With GGA-PBEsol, we obtain for FePd2Au (space group P4/mmm, #123) an average DOS within approximately ±0.4 eV of the Fermi level of 0.701 states/eV per atom, a degree of spin polarisation around EF of -52.55 % and a largest local magnetic moment (spin contribution) of 3.078 μ_B.